| formula | space group | functional | enthalpy of formation [eV/atom] |
|---|---|---|---|
| SrTi2SnO6 | I4mm | r²SCAN | -2.9 |